First-principles data

1. Sc-Hf-Nb-Co compound ScHf2NbCo8 (space group R3m), point defect Pd(Co) (site 2 of 4), 1 of 24 replaced: r²SCAN electronic DOS in a window of about ±0.4 eV centered on the Fermi energy 1.218 states/eV per atom